Computed values

Crystal	Symmetry	Method	Bulk elastic modulus [GPa]
ordered In$_{0.5}$Sc$_{0.25}$Al$_{0.25}$N	I$\bar{4}$2m	PET-MAD-S 1.6 (machine-learned potential)	153
antiperovskite Co$_3$ZnC	-	GGA-PBEsol	248